First-principles data

SOGGA gives IrRuRh4Ni2Al8 [Imm2, no. 44] a N(E) within ~0.4 eV of E_F of 0.373 states/eV per atom. HSE12+SOC gives Zr3Ta5N6 [C2/m] (on the lattice of Ta5Nb3N6) a N(E) within ~0.4 eV of E_F of 0.267 states/eV per atom.